Relaxed structures from a DFT study of these cases:
- C on O's site with added F near the interface of amorphous SiO2 on amorphous InGaZnO4
- C on O's site near the interface of amorphous SiO2 on amorphous InGaZnO4

They can include metastable forms and reference structures, such as a clean host or a free molecule. Learned potentials proposed many of the starting structures, and made any amorphous part.

A periodic cell (CFGa20In20O149Si35Zn20, charge +2, net moment 1 μB), relaxed in r2SCAN:
246
Lattice="11 0 0 0 11 0 0 0 26.3236" pbc="T T T"
Si 9.347 10.045 0.135
O 7.65 9.935 0.263
O 4.743 10.257 0.276
O 6.788 1.856 0.448
O 9.817 0.496 0.532
Zn 8.927 2.103 0.477
O 1.571 7.447 0.519
O 4.712 3.673 0.607
Zn 0.478 5.759 0.562
Ga 6.323 0.132 0.797
O 2.191 2.5 0.771
O 2.063 10.401 0.845
In 5.43 5.753 0.862
O 9.569 5.998 0.972
O 6.63 7.453 1.183
O 10.032 8.992 1.191
In 8.641 7.523 1.892
Ga 0.916 8.69 1.886
Zn 3.011 3.859 1.995
O 9.147 3.224 2.052
In 1.919 0.975 2.205
O 1.094 4.72 2.207
O 4.3 5.371 2.622
O 6.154 10.868 2.626
Zn 4.694 9.328 2.656
Ga 10.747 3.57 2.838
O 2.72 8.438 2.79
O 10.933 7.476 3.099
Zn 7.93 2.408 3.193
O 0.759 10.198 3.212
O 0.493 1.976 3.328
O 6.103 2.846 3.252
O 3.595 10.883 3.314
O 3.215 2.508 3.534
Ga 5.561 4.533 3.727
Zn 3.627 6.941 3.651
O 8.146 8.546 3.657
Zn 7.592 10.33 3.824
O 7.04 5.6 3.857
Zn 0.735 5.893 3.886
In 5.034 1.244 3.968
Ga 2.331 9.781 4.121
O 8.614 0.919 4.249
O 5.102 8.153 4.235
O 10.356 4.435 4.495
In 10.764 0.555 4.669
In 9.929 8.205 4.791
O 2.374 6.143 4.886
Zn 6.813 7.385 4.872
Ga 2.673 2.157 5.293
In 8.404 4.889 5.302
O 1.871 0.49 5.398
O 4.743 4.67 5.379
O 6.235 10.572 5.477
O 2.648 8.919 5.69
O 7.217 3.154 5.836
O 8.561 6.899 5.777
O 10.317 9.897 5.873
O 4.483 1.878 5.978
O 0.11 6.934 6.031
Zn 4.706 8.875 6.108
Ga 3.13 5.03 6.214
O 1.944 3.558 6.28
In 8.366 1.478 6.384
O 10.405 1.842 6.368
Zn 10.954 3.712 6.394
Ga 1.788 7.466 6.477
C 6.933 10.681 6.607
Ga 5.607 3.717 6.709
O 6.169 7.848 6.936
O 9.411 4.718 7.233
In 2.019 10.457 7.288
O 2.924 6.364 7.432
Ga 9.876 6.581 7.43
O 6.423 0.706 7.491
O 4.134 10.051 7.612
Ga 4.512 0.872 7.705
O 6.596 5.003 7.685
Ga 7.45 9.007 7.764
Zn 10.368 9.533 7.848
O 4.09 3.887 7.888
O 2.751 1.331 8.014
O 1.367 8.572 8.041
O 9.075 8.111 8.128
O 8.53 2.21 8.409
Ga 2.422 3.06 8.436
Zn 10.455 1.606 8.527
Zn 5.726 6.676 8.474
Ga 7.93 4.02 8.562
F 8.733 10.623 8.568
O 0.455 10.978 8.6
O 0.567 3.296 8.714
O 0.249 6.187 8.729
Ga 6.917 1.287 9.387
In 2.201 6.982 9.384
O 4.269 7.644 9.491
O 6.789 9.121 9.515
O 5.017 0.763 9.601
Ga 10.732 4.702 9.647
O 6.571 3.148 9.712
In 4.741 9.604 9.834
Zn 4.846 4.098 9.854
O 8.886 4.891 9.891
O 3.113 3.04 10.216
Zn 0.971 9.791 10.209
O 6.203 6.051 10.423
O 3.409 5.556 10.547
In 8.369 9.629 10.829
O 2.874 10.188 10.798
O 7.632 0.673 10.926
O 10.31 10.376 10.96
In 3.163 1.192 11.078
O 1.381 8.04 11.073
Ga 7.892 5.865 11.186
O 0.489 5.007 11.301
Ga 4.693 6.718 11.321
O 9.73 2.537 11.373
Zn 2.308 4.271 11.515
O 8.934 7.319 11.597
In 7.683 2.642 11.8
Ga 10.553 0.954 11.914
O 1.261 1.661 11.984
O 4.748 8.511 12.019
O 5.631 2.502 12.27
In 0.127 6.936 12.35
O 7.566 4.634 12.518
Zn 10.492 3.881 12.595
In 2.708 8.936 12.81
O 7.556 9.486 12.761
O 3.575 1.136 13.134
O 4.539 5.733 13.052
O 2.421 4.188 13.44
O 2.167 6.879 13.382
O 9.899 0.097 13.47
Si 5.106 1.563 13.53
Zn 8.489 7.92 13.515
Ga 5.762 9.214 13.514
O 5.918 0.152 13.63
O 10.192 5.537 13.631
Zn 7.893 0.204 13.707
O 10.372 8.418 13.664
O 1.337 10.176 13.733
In 5.965 4.27 13.901
Si 3.094 5.63 13.894
In 1.864 2.097 14.034
O 8.178 2.126 13.964
O 10.806 2.705 14.099
Si 10.81 9.9 14.157
O 6.65 7.771 14.367
O 4.088 9.22 14.51
O 5.16 2.575 14.758
Si 9.42 2.562 14.954
Si 9.739 5.479 15.194
O 8.648 6.682 15.421
O 9.054 4.048 15.504
O 6.347 5.346 15.534
O 3.421 5.637 15.47
Si 6.997 6.776 15.626
O 10.366 10.018 15.721
O 2.088 2.086 16.002
O 0.031 5.689 16.123
Si 4.046 9.718 16.084
O 9.691 1.551 16.177
O 5.385 10.596 16.271
O 2.738 10.574 16.453
O 7.889 10.758 16.468
Si 9.491 0.013 16.652
Si 3.594 5.115 17.009
O 6.616 7.473 17.023
Si 2.463 1.038 17.145
O 4.414 3.746 17.056
O 4.172 8.488 17.108
Si 6.51 0.182 17.255
O 6.316 1.782 17.394
O 2.094 4.942 17.612
Si 0.58 5.51 17.627
Si 4.974 2.535 17.942
O 4.447 6.126 17.948
Si 5.229 7.528 17.871
O 3.789 1.432 18.007
O 1.263 0.936 18.219
O 9.916 10.778 18.18
O 0.577 6.987 18.298
O 10.59 4.542 18.473
O 6.455 10.535 18.741
Si 10.916 0.714 19.053
O 10.068 2.073 19.293
O 5.709 8.08 19.325
O 5.375 3.101 19.415
O 2.605 8.096 19.628
Si 1.156 7.374 19.742
Si 10.354 3.583 19.751
Si 5.855 9.601 19.911
O 3.15 4.025 20.436
O 4.335 9.972 20.351
O 0.273 0.032 20.465
O 0.163 8.394 20.512
O 1.346 6.03 20.614
O 0.68 3.51 20.662
Si 4.732 3.866 20.665
O 9.138 4.137 20.701
O 5.291 5.379 20.868
Si 3.33 8.828 20.886
Si 1.794 4.565 21.096
Si 0.606 9.726 21.337
O 6.71 9.725 21.276
O 2.174 9.579 21.733
O 4.064 7.67 21.778
O 5.002 3.038 22.032
Si 5.029 6.412 22.081
Si 8.861 3.95 22.279
O 7.59 3.004 22.549
O 6.493 6.96 22.465
O 1.95 4.653 22.704
O 10.823 9.827 22.731
O 6.072 0.82 22.831
Si 6.736 10.347 22.787
O 8.921 8.016 22.877
Si 6.141 2.413 22.979
O 10.224 3.418 22.976
O 8.561 5.378 23.075
O 8.313 10.577 23.129
Si 7.874 6.86 23.244
O 4.399 5.554 23.342
Si 9.437 9.466 23.421
Si 2.951 5.038 23.893
O 6.048 9.41 23.904
O 5.823 2.818 24.53
Si 10.637 3.411 24.541
O 2.376 6.332 24.713
O 0.798 2.322 24.839
O 3.015 3.697 24.836
O 7.598 6.906 24.862
O 9.696 9.419 25.015
O 2.884 9.076 25.129
O 3.064 0.906 25.221
O 10.951 4.891 25.174
O 9.179 3.132 25.254
Si 2.302 2.361 25.463
In 8.75 5.227 25.592
In 6.218 8.416 25.641
Si 2.774 7.544 25.707
Si 3.172 10.448 25.974
Si 6.002 3.159 26.09
O 4.33 7.242 26.181
O 6.928 4.504 26.308

A periodic cell (CFGa20In20O149Si35Zn20, charge +3), relaxed in r2SCAN:
246
Lattice="11 0 0 0 11 0 0 0 26.3236" pbc="T T T"
Si 9.372 10.058 0.099
O 7.704 10.005 0.266
O 6.733 1.834 0.367
Zn 8.77 2.078 0.422
Zn 0.544 5.71 0.422
O 4.603 10.246 0.43
O 9.901 0.528 0.593
O 4.616 3.608 0.649
O 1.631 7.381 0.558
Ga 6.252 0.106 0.716
O 1.958 2.417 0.731
O 1.846 10.295 0.762
In 5.411 5.716 0.935
O 9.657 5.954 0.953
O 6.726 7.378 1.142
O 10.108 8.997 1.082
In 0.803 0.865 1.617
In 8.756 7.503 1.845
O 9.133 3.3 1.887
Ga 0.928 8.687 1.856
Zn 2.878 3.691 2.043
O 1.09 4.768 2.155
O 6.164 0.045 2.554
Zn 4.586 9.518 2.61
O 4.297 5.459 2.668
Ga 10.657 3.738 2.788
O 2.574 8.6 2.823
Zn 7.911 2.669 3.128
O 10.836 7.568 3.102
O 0.36 2.097 3.209
O 6.118 3.101 3.199
O 0.577 10.316 3.212
O 3.594 0.004 3.326
O 8.245 8.744 3.417
Zn 3.507 7.049 3.497
Zn 7.729 10.56 3.572
In 4.917 1.506 3.651
Zn 0.717 6.002 3.746
O 3.278 2.876 3.767
Ga 5.57 4.727 3.834
O 7.103 5.774 3.847
O 4.989 8.224 4.073
Ga 2.246 10.063 4.103
O 8.582 1.179 4.204
O 10.273 4.663 4.429
Zn 6.795 7.687 4.443
In 10.778 0.76 4.714
O 2.271 6.305 4.819
In 9.893 8.427 4.791
O 6.639 10.004 5.231
O 1.824 0.596 5.418
Ga 2.808 2.183 5.443
O 4.79 4.948 5.5
In 8.397 5.339 5.472
O 2.546 9.059 5.667
O 4.693 1.839 5.788
O 8.286 7.421 5.806
O 7.195 3.575 5.85
O 10.02 10.17 5.859
Zn 4.595 8.699 6.002
Ga 3.064 5.2 6.056
O 0.028 7.194 6.142
In 8.321 1.901 6.21
Zn 0.047 3.995 6.244
O 10.383 2.163 6.263
O 2.036 3.678 6.347
C 7.046 10.228 6.4
Ga 1.76 7.629 6.526
O 6.941 0.453 6.83
Ga 5.715 4.172 6.886
O 5.872 7.667 7.022
O 9.584 4.994 7.23
Ga 4.801 0.952 7.416
O 2.849 6.412 7.4
O 4.312 10.142 7.353
In 2.166 10.55 7.41
Ga 7.473 8.546 7.478
O 2.989 1.488 7.72
Ga 10.163 6.734 7.741
Zn 10.166 9.862 7.815
O 6.844 5.229 7.897
O 4.355 3.878 8.089
O 1.486 8.654 8.185
Zn 10.604 1.832 8.292
O 8.603 2.33 8.31
O 9.202 8.211 8.262
O 0.437 0.15 8.415
Ga 2.616 3.121 8.45
Ga 8.026 4.095 8.74
F 8.555 10.812 8.702
O 0.746 3.367 8.766
Zn 5.817 6.766 8.774
O 0.406 6.239 8.999
O 5.584 0.757 9.093
O 6.853 8.834 9.345
Ga 7.357 1.236 9.423
In 4.893 9.667 9.431
In 2.356 6.995 9.469
O 4.313 7.706 9.663
Ga 10.877 4.657 9.785
O 6.816 3.143 9.882
O 9.039 4.954 9.994
O 2.953 10.388 9.991
Zn 5.001 3.873 10.078
Zn 1.05 9.62 10.091
O 3.2 2.92 10.265
O 3.498 5.504 10.595
O 6.246 6.052 10.637
In 8.408 9.349 10.704
O 10.345 10.203 10.748
O 7.838 0.598 11.086
In 2.971 1.062 11.103
O 9.761 2.534 11.337
Ga 7.947 5.822 11.334
O 1.55 8.06 11.257
O 0.622 4.918 11.424
Ga 4.691 6.694 11.479
Zn 2.461 4.21 11.585
O 9.029 7.272 11.619
Ga 10.427 0.818 11.699
In 7.711 2.655 11.889
O 1.153 1.468 11.986
O 5.617 2.355 12.167
O 4.584 8.407 12.259
In 0.163 6.855 12.375
O 7.459 9.301 12.597
Zn 10.614 3.755 12.665
O 7.556 4.608 12.652
O 3.558 1.006 13.089
O 4.491 5.599 13.148
In 2.664 8.694 13.189
Zn 7.862 0.118 13.303
O 9.874 10.969 13.295
Si 5.099 1.469 13.458
O 2.418 4.001 13.502
O 2.087 6.682 13.547
O 5.907 0.052 13.617
O 10.173 5.448 13.628
Zn 8.511 7.933 13.56
Ga 5.727 9.143 13.592
O 10.413 8.351 13.676
O 1.338 10.163 13.833
O 8.169 1.997 13.941
In 1.791 1.833 14.048
In 5.968 4.232 14.039
Si 3.055 5.439 13.999
Si 10.771 9.868 14.127
O 10.795 2.573 14.164
O 6.739 7.835 14.516
O 5.176 2.481 14.691
O 4.088 9.14 14.713
Si 9.37 2.458 14.963
Si 9.738 5.377 15.196
O 8.997 3.961 15.466
O 8.69 6.607 15.481
O 6.332 5.377 15.611
O 3.418 5.524 15.556
Si 7.054 6.771 15.732
O 10.253 9.995 15.654
O 2.277 1.98 15.952
O 0.057 5.524 16.108
O 9.597 1.483 16.218
Si 4.059 9.661 16.273
O 5.363 10.592 16.39
O 2.721 10.473 16.649
O 7.866 10.631 16.681
Si 9.448 10.94 16.693
O 4.457 3.67 17.083
Si 3.615 5.029 17.094
Si 2.509 1.008 17.193
O 6.678 7.411 17.16
O 4.231 8.435 17.288
Si 6.498 0.124 17.397
O 6.347 1.733 17.515
Si 0.58 5.397 17.629
O 2.108 4.862 17.686
Si 4.995 2.487 18.021
O 4.484 6.036 18.027
Si 5.283 7.434 17.998
O 3.807 1.393 18.101
O 1.243 1.1 18.179
O 10.039 10.686 18.163
O 0.528 6.882 18.284
O 10.583 4.419 18.449
O 6.377 10.485 18.884
Si 10.958 0.694 19.032
O 10.017 1.975 19.34
O 5.349 3.109 19.478
O 5.735 7.978 19.466
Si 10.333 3.493 19.747
Si 1.049 7.303 19.743
O 2.539 7.945 19.68
Si 5.782 9.517 20.02
O 0.439 0.009 20.401
O 3.13 4.187 20.44
O 0.074 8.391 20.444
O 4.238 9.846 20.395
O 9.091 4.072 20.645
O 0.673 3.437 20.654
Si 4.688 3.889 20.703
O 1.13 5.989 20.681
Si 3.252 8.691 20.933
O 5.379 5.338 20.977
Si 1.718 4.556 21.108
Si 0.578 9.688 21.288
O 6.584 9.657 21.417
O 4.004 7.564 21.845
O 2.094 9.415 21.796
O 4.847 3.004 22.052
Si 8.775 3.923 22.213
Si 5.019 6.358 22.172
O 7.46 3.04 22.519
O 10.72 9.905 22.622
O 1.894 4.607 22.721
O 6.423 6.988 22.656
O 5.972 0.83 22.865
O 10.122 3.342 22.913
O 8.873 8.059 22.879
Si 6.642 10.366 22.876
Si 6.028 2.425 22.975
O 8.55 5.38 22.963
Si 7.899 6.839 23.246
O 8.225 10.619 23.16
O 4.365 5.472 23.401
Si 9.381 9.527 23.369
Si 2.902 4.971 23.908
O 5.988 9.519 24.094
O 5.707 2.844 24.522
Si 10.561 3.33 24.462
O 0.714 2.222 24.756
O 2.934 3.627 24.849
O 2.344 6.259 24.758
O 7.732 6.859 24.883
O 9.736 9.559 24.953
O 10.897 4.794 25.117
O 2.897 9.015 25.145
O 2.982 0.843 25.247
O 9.106 3.055 25.193
Si 2.201 2.297 25.432
In 6.278 8.281 25.628
In 8.728 5.136 25.654
Si 2.803 7.483 25.717
Si 3.083 10.392 26.006
Si 5.892 3.148 26.081
O 4.367 7.181 26.164
O 6.848 4.473 26.309

A periodic cell (CFGa20In20O149Si35Zn20, charge +4, net moment 1 μB), relaxed in r2SCAN:
246
Lattice="11 0 0 0 11 0 0 0 26.3236" pbc="T T T"
O 7.503 9.847 0.163
Si 9.175 10.098 0.216
O 6.61 1.831 0.378
O 4.551 10.215 0.432
Zn 0.515 5.733 0.46
O 4.605 3.746 0.586
O 1.586 7.425 0.572
Ga 6.192 0.096 0.682
Zn 8.699 2.168 0.714
O 2.1 2.49 0.728
O 1.85 10.379 0.817
In 5.446 5.742 0.902
O 9.626 5.915 0.963
O 10.023 8.949 1.002
O 9.175 0.38 1.236
O 6.665 7.406 1.202
In 8.715 7.469 1.82
Ga 0.911 8.779 1.841
Zn 2.977 3.911 1.924
In 1.779 1.032 2.182
O 9.056 3.353 2.179
O 1.113 4.787 2.176
Zn 4.556 9.479 2.523
O 6.172 10.966 2.549
O 4.32 5.476 2.675
Ga 10.699 3.725 2.839
O 2.63 8.551 2.838
Zn 8.13 10.738 2.961
O 6.093 3.083 3.105
O 10.896 7.559 3.076
O 3.483 0.003 3.208
O 0.656 10.286 3.235
O 0.408 2.101 3.323
O 3.105 2.603 3.43
O 8.262 8.827 3.388
In 4.955 1.46 3.574
Zn 7.924 2.782 3.575
Zn 3.578 7.044 3.577
Ga 5.639 4.719 3.779
O 7.146 5.801 3.776
Zn 0.83 6.018 3.786
O 5.054 8.336 4.143
Ga 2.259 9.94 4.168
O 8.563 1.072 4.348
Zn 6.836 7.684 4.258
O 10.372 4.708 4.471
In 10.719 0.723 4.722
In 9.919 8.384 4.728
O 2.404 6.237 4.923
Ga 2.689 2.171 5.224
O 1.812 0.533 5.419
In 8.474 5.341 5.408
O 7.449 3.504 5.534
O 4.876 4.693 5.453
O 6.655 10.627 5.502
O 4.485 1.753 5.641
O 2.616 9.006 5.719
O 8.254 7.418 5.76
O 10.16 10.051 5.831
O 0.061 7.121 6.087
Zn 4.59 8.675 6.052
O 2.029 3.623 6.241
Zn 0.026 3.925 6.235
Ga 3.243 5.088 6.227
C 7.162 9.895 6.201
O 10.372 2.1 6.328
In 8.3 1.783 6.425
Ga 1.806 7.523 6.477
Ga 5.815 3.724 6.755
O 5.867 7.644 7.068
O 9.552 5.01 7.253
O 4.409 10.194 7.318
O 6.344 1.974 7.446
O 2.952 6.433 7.443
In 2.165 10.516 7.428
Ga 4.712 1.038 7.45
Ga 7.53 8.278 7.53
F 8.326 0.028 7.709
Ga 10.255 6.705 7.715
O 6.747 5.027 7.761
Zn 10.152 9.847 7.757
O 2.945 1.439 7.881
O 4.187 4.009 7.895
O 1.445 8.603 8.125
O 9.253 8.167 8.225
O 0.404 0.108 8.431
Zn 10.594 1.813 8.356
Ga 2.559 3.139 8.39
O 8.691 2.424 8.492
Zn 5.595 6.494 8.605
O 0.731 3.382 8.737
Ga 8.059 4.157 8.708
O 0.453 6.216 9.002
O 6.968 9.059 9.228
Ga 6.977 1.5 9.345
O 5.23 0.736 9.428
In 4.913 9.635 9.382
In 2.353 7.062 9.462
O 4.361 7.687 9.619
Ga 10.885 4.646 9.792
Zn 4.92 4.074 9.89
O 2.873 10.252 9.895
O 6.715 3.298 9.972
O 9.054 4.995 9.993
Zn 0.973 9.65 10.047
O 3.227 2.984 10.216
O 3.549 5.541 10.557
O 6.298 6.149 10.551
O 10.246 10.257 10.665
O 7.76 0.707 10.83
In 3.137 1.03 10.808
In 8.309 9.503 10.771
Ga 7.972 5.873 11.29
O 1.53 8.11 11.253
O 9.904 2.555 11.388
O 0.669 4.943 11.406
Ga 4.747 6.749 11.425
Zn 2.515 4.221 11.557
Ga 10.516 0.818 11.654
O 9.015 7.332 11.655
O 1.289 1.306 11.848
In 7.871 2.661 11.837
O 4.634 8.461 12.219
In 0.176 6.871 12.352
O 5.793 2.483 12.494
O 7.638 4.625 12.591
Zn 10.815 3.772 12.732
O 7.508 9.411 12.709
O 3.666 0.92 12.875
O 4.524 5.642 13.101
In 2.681 8.723 13.126
O 9.934 10.975 13.264
Si 5.089 1.376 13.499
O 2.445 4.027 13.459
O 2.127 6.718 13.511
Zn 7.937 0.132 13.581
O 10.272 5.454 13.633
Zn 8.544 7.923 13.569
Ga 5.738 9.127 13.618
O 10.47 8.365 13.684
O 5.954 0.052 13.78
In 1.813 1.538 13.92
O 8.251 2.019 13.942
In 6.006 4.285 13.882
O 1.372 10.212 13.886
Si 3.078 5.459 13.961
Si 10.793 9.878 14.141
O 10.91 2.505 14.167
O 6.712 7.755 14.463
O 5.007 2.53 14.657
O 4.077 9.155 14.687
Si 9.473 2.463 14.959
Si 9.8 5.4 15.188
O 9.107 3.963 15.446
O 8.7 6.602 15.403
O 3.458 5.535 15.519
O 6.393 5.269 15.551
O 10.229 10.01 15.649
Si 7.061 6.699 15.682
O 2.472 1.788 15.789
O 0.067 5.593 16.147
O 9.636 1.493 16.223
Si 4.049 9.594 16.28
O 5.33 10.557 16.411
O 7.847 10.681 16.611
O 2.707 10.361 16.725
Si 9.44 10.959 16.702
O 4.414 3.623 17.019
Si 3.616 5.019 17.058
O 6.701 7.321 17.117
Si 2.52 0.933 17.158
O 4.255 8.325 17.221
Si 6.48 0.119 17.386
O 6.295 1.727 17.487
O 2.113 4.885 17.656
Si 0.589 5.439 17.667
O 1.182 1.118 18.031
Si 4.952 2.483 18.02
O 4.53 5.963 18.014
Si 5.316 7.37 17.978
O 3.767 1.379 18.103
O 9.993 10.709 18.181
O 0.537 6.923 18.316
O 10.611 4.45 18.498
O 6.41 10.473 18.862
Si 10.963 0.719 19.009
O 10.048 2.007 19.349
O 5.307 3.154 19.447
O 5.764 7.968 19.419
O 2.538 7.935 19.729
Si 10.355 3.52 19.799
Si 1.033 7.331 19.791
Si 5.792 9.503 19.993
O 4.244 9.84 20.34
O 0.504 0.025 20.352
O 3.117 4.259 20.412
O 0.072 8.43 20.494
O 0.688 3.44 20.712
Si 4.67 3.945 20.688
O 9.127 4.096 20.718
O 1.071 6 20.701
O 5.377 5.382 20.978
Si 3.263 8.715 20.955
Si 1.719 4.593 21.128
Si 0.586 9.739 21.316
O 6.582 9.655 21.387
O 2.108 9.457 21.812
O 4.057 7.619 21.869
O 4.822 3.049 22.028
Si 5.063 6.401 22.192
Si 8.782 3.965 22.286
O 7.422 3.139 22.55
O 6.497 7.011 22.632
O 10.716 9.997 22.641
O 1.931 4.67 22.725
O 5.948 0.868 22.786
Si 6.61 10.395 22.837
Si 5.999 2.46 22.954
O 10.059 3.303 23.034
O 8.621 5.442 23.047
O 8.186 10.689 23.104
O 8.921 8.159 23.159
Si 7.93 6.901 23.337
O 4.398 5.529 23.431
Si 9.39 9.704 23.468
Si 2.936 4.984 23.922
O 5.94 9.54 24.035
O 5.666 2.849 24.503
Si 10.546 3.262 24.573
O 0.733 2.188 24.802
O 2.954 3.604 24.8
O 2.346 6.233 24.813
O 7.642 6.839 24.954
O 9.726 10.061 25.036
O 2.818 9.02 25.145
O 3.001 0.836 25.238
O 10.885 4.757 25.165
Si 2.23 2.291 25.43
O 9.153 2.952 25.394
In 8.735 5.106 25.635
In 6.191 8.301 25.605
Si 2.765 7.494 25.739
Si 3.033 10.391 25.999
Si 5.872 3.165 26.056
O 4.333 7.225 26.193
O 6.878 4.446 26.298

A periodic cell (CFGa20In20O149Si35Zn20, charge +4, net moment 1 μB), relaxed in r2SCAN:
246
Lattice="11 0 0 0 11 0 0 0 26.3236" pbc="T T T"
O 6.917 4.548 0.033
Si 9.338 10.12 0.089
O 7.645 9.994 0.197
O 4.646 10.308 0.255
O 6.718 1.903 0.419
Zn 0.534 5.857 0.373
O 9.801 0.568 0.511
Zn 8.833 2.142 0.502
O 1.603 7.528 0.549
O 4.661 3.796 0.579
Ga 6.266 0.163 0.704
O 2.177 2.544 0.688
O 1.99 10.409 0.812
In 5.452 5.82 0.911
O 9.654 6.005 1.037
O 6.732 7.46 1.149
O 10.033 9.06 1.15
Ga 0.909 8.87 1.82
Zn 3.042 3.918 1.901
In 8.71 7.578 1.897
In 1.889 1.081 2.118
O 9.066 3.251 2.091
O 1.136 4.845 2.051
O 6.03 10.867 2.496
Zn 4.524 9.515 2.557
Ga 10.679 3.81 2.674
O 4.317 5.494 2.674
O 2.647 8.569 2.873
O 0.563 2.279 3.233
O 6.012 2.933 3.159
O 10.945 7.701 3.18
O 0.675 10.414 3.171
O 3.45 0.043 3.321
Zn 7.847 2.5 3.316
O 3.223 2.654 3.471
Zn 0.856 6.071 3.578
Zn 3.69 7.088 3.636
O 8.12 8.544 3.688
Ga 5.517 4.573 3.788
Zn 7.356 10.302 3.81
In 5.016 1.302 3.956
O 6.999 5.664 3.951
O 8.548 0.856 4.116
O 5.084 8.363 4.241
Ga 2.2 9.962 4.155
O 10.336 4.787 4.307
In 10.621 0.881 4.389
O 2.391 6.152 4.846
Zn 6.737 7.41 4.83
In 9.817 8.245 4.868
Ga 2.547 2.288 5.147
O 6.155 0.04 5.253
O 1.68 0.658 5.427
In 8.378 4.915 5.361
O 4.787 4.647 5.493
O 7.276 3.124 5.593
O 2.404 9.104 5.754
Zn 5.124 9.403 5.948
O 10.329 10.143 5.874
O 4.234 1.974 5.981
O 10.204 2.172 6.043
Zn 10.996 3.919 5.958
O 8.56 6.928 5.968
Ga 1.921 7.409 6.152
In 7.914 1.173 6.262
O 1.896 3.646 6.276
Ga 3.2 5.005 6.345
O 0.126 7.395 6.273
F 7.844 9.544 6.403
Ga 5.665 3.439 6.677
C 9.801 10.899 6.791
O 6.013 7.74 6.924
O 9.558 4.732 7.218
In 1.907 10.533 7.263
O 2.917 6.516 7.408
Ga 9.959 6.559 7.471
O 4.175 10.172 7.506
O 6.161 1.73 7.616
Ga 4.455 0.993 7.651
O 6.561 4.812 7.699
O 10.576 0.066 7.823
Ga 7.466 8.434 7.801
Zn 10.341 2.158 8.023
O 3.975 3.987 7.962
O 2.647 1.265 8.31
Zn 5.409 6.448 8.27
O 8.47 2.194 8.397
O 9.105 7.922 8.44
Ga 2.41 3.097 8.546
Ga 7.916 3.967 8.64
O 1.39 9.138 8.75
O 0.334 6.305 8.82
O 0.604 3.33 8.876
Zn 10.458 9.151 8.898
O 6.898 9.373 9.313
Ga 6.826 1.414 9.427
In 2.224 7.146 9.417
O 4.337 7.648 9.479
In 4.8 9.614 9.609
O 5.015 0.734 9.652
Ga 10.779 4.795 9.692
Zn 4.908 4.146 9.868
O 8.916 4.941 9.872
O 6.655 3.199 10.02
O 3.191 3.079 10.33
O 6.084 5.871 10.371
O 3.304 5.691 10.598
O 10.114 10.155 10.558
Zn 1.222 9.901 10.717
O 7.676 0.656 10.908
In 3.218 1.117 10.888
In 8.115 9.497 11.045
O 3.213 10.061 10.998
Ga 7.792 5.803 11.139
O 0.547 4.982 11.349
Ga 4.705 6.699 11.326
O 1.496 8.042 11.317
O 9.784 2.51 11.384
O 1.168 0.824 11.567
Ga 10.314 0.771 11.572
Zn 2.439 4.314 11.622
O 8.495 7.408 11.594
In 7.761 2.602 11.895
O 4.916 8.35 12.164
O 7.629 4.62 12.546
O 5.706 2.555 12.569
Zn 10.666 3.782 12.613
In 0.468 6.764 12.597
In 2.897 8.882 12.898
O 3.493 1.208 13.008
O 4.566 5.649 13.073
O 7.573 9.479 13.081
O 9.907 10.932 13.221
O 2.338 4.273 13.504
O 10.396 8.295 13.544
Si 4.983 1.469 13.589
O 10.244 5.439 13.627
O 2.311 6.933 13.643
Zn 8.496 7.733 13.564
O 5.794 0.099 13.714
Ga 5.811 9.042 13.689
O 1.339 10.112 13.846
In 6.028 4.357 13.902
Zn 7.801 0.156 14.023
In 1.641 1.286 13.988
O 8.258 2.019 14.014
O 10.929 2.486 14.018
Si 3.164 5.575 14.002
Si 10.742 9.786 14.05
O 6.687 7.574 14.517
O 4.135 9.127 14.635
O 5.094 2.598 14.77
Si 9.557 2.439 14.931
Si 9.873 5.374 15.213
O 9.25 3.916 15.496
O 3.625 5.563 15.542
O 8.772 6.56 15.461
O 6.543 5.13 15.649
O 10.225 9.893 15.586
O 2.397 1.702 15.797
Si 7.133 6.596 15.757
O 9.852 1.417 16.128
O 0.191 5.61 16.083
Si 4.114 9.538 16.239
O 5.39 10.521 16.353
O 7.885 10.782 16.398
Si 9.509 10.914 16.621
O 2.77 10.285 16.695
O 4.435 3.591 17.046
Si 3.696 5.018 17.077
Si 2.536 0.849 17.153
O 6.809 7.242 17.185
O 4.385 8.274 17.167
Si 6.534 0.111 17.314
O 6.319 1.702 17.468
O 2.183 4.903 17.641
Si 0.665 5.466 17.628
Si 4.969 2.434 18.03
Si 5.405 7.338 18.007
O 1.219 0.955 18.064
O 3.797 1.315 18.069
O 4.606 5.939 18.057
O 9.945 10.688 18.134
O 0.606 6.961 18.241
O 10.651 4.491 18.428
O 6.574 10.4 18.755
Si 10.929 0.691 18.985
O 10.077 2.04 19.217
O 5.843 7.966 19.433
O 5.33 3.067 19.467
O 2.612 8.03 19.599
Si 10.371 3.543 19.718
Si 1.136 7.363 19.708
Si 5.916 9.52 19.954
O 4.365 9.889 20.255
O 0.354 0.04 20.381
O 3.136 4.113 20.439
O 0.16 8.422 20.44
O 9.128 4.088 20.623
O 1.239 6.016 20.583
O 0.683 3.477 20.654
Si 4.701 3.877 20.709
Si 3.337 8.787 20.843
O 5.347 5.353 20.919
Si 1.752 4.584 21.099
Si 0.625 9.735 21.283
O 6.707 9.749 21.329
O 2.191 9.566 21.674
O 4.059 7.647 21.755
O 4.904 3.023 22.065
Si 5.044 6.415 22.103
Si 8.815 3.971 22.205
O 7.508 3.073 22.485
O 6.476 7.017 22.516
O 1.91 4.731 22.702
O 10.82 9.877 22.658
Si 6.738 10.397 22.831
O 6.061 0.862 22.876
O 10.142 3.4 22.94
O 8.571 5.428 22.928
O 8.92 8.077 22.85
Si 6.096 2.459 22.989
O 8.319 10.637 23.139
Si 7.908 6.884 23.203
O 4.38 5.579 23.358
Si 9.451 9.522 23.39
Si 2.937 5.045 23.892
O 6.045 9.466 23.946
O 5.8 2.916 24.527
Si 10.562 3.437 24.499
O 0.732 2.362 24.794
O 3.002 3.663 24.758
O 2.385 6.289 24.818
O 7.678 6.905 24.835
O 9.738 9.487 24.982
O 10.884 4.943 25.087
O 2.847 9.075 25.083
O 2.96 0.892 25.151
O 9.135 3.179 25.275
Si 2.244 2.365 25.384
In 6.295 8.405 25.62
In 8.744 5.259 25.665
Si 2.803 7.571 25.725
Si 3.105 10.455 25.919
Si 5.961 3.232 26.092
O 4.361 7.313 26.213
